With r²SCAN, we obtain for Ga2CoMgBa (P4/mmm, #123) a cell volume per atom of 21.7 Å³/atom.